Calculated properties

[r2SCAN meta-GGA] GaAlTi4O2 (P-6m2, no. 187), superlattice period 1 + 1: theoretical energy gap = 0.00 eV
[MS-PBEl] Au2SrBaSi2 (P-6m2, no. 187), superlattice period 3 + 3: theoretical energy gap = 0.00 eV
[MS2] CoFeTa2Zr2 (P4212, no. 90), superlattice period 1 + 1: theoretical energy gap = 0.00 eV
[rMS-RPBEl] Hf4InGaC2 (R-3m), 1 + 1 superlattice: theoretical energy gap = 0.00 eV
[vdW-DF-cx] ZnIr2Y2 (Immm, no. 71): theoretical energy gap = 0.00 eV
[r2SCAN meta-GGA] MgAt2 (I-42d): theoretical energy gap = 3.14 eV
[HSE06 hybrid DFT] AgCuRu2Mg4 (P4/mmm, no. 123), superlattice period 2 + 2: theoretical energy gap = 0.00 eV
[TM] LaRh2Si2N (I4/mmm): theoretical energy gap = 0.00 eV